{"formula": "β-Si₃N₄(0001) (NH₂: 6.0 nm⁻², NH: 6.0 nm⁻²)", "case": "band of the symmetric N-H stretch of weakly hydrogen-bonded NH2 bonded to Si (one mode per cell) at the reacting site after the step N-MoCl4* + NH3 → N-MoCl3(NH2)* + HCl (earlier: MoCl5 binds at N-H and loses Cl as HCl; one surface proton had also moved), 1.5 nm² cell", "xc": "r2SCAN+rVV10", "remark": "such values missed their lab check in r2SCAN+rVV10; the product may have lower forms; rough for a hydrogen-bonded group", "anharmonic wavenumber (Morse estimate) [cm-1]": 3323}
{"formula": "amorphous SiO₂ slab bearing 4.1 OH per square nanometer of surface", "case": "band of the O-H stretch of hydrogen-bonded OH bonded to Si (the higher in wavenumber of 2 such; one mode per cell) at the reacting site before the step O-H* + O-SiCl3* → (O)2SiCl2* + HCl (earlier: SiCl4 binds at O-H and loses Cl as HCl), 1.5 nm² cell", "xc": "r2SCAN+rVV10", "remark": "such values missed their lab check in r2SCAN+rVV10; one small patch, and a learned potential made the glass; rough for a hydrogen-bonded group", "anharmonic wavenumber (Morse estimate) [cm-1]": 3549}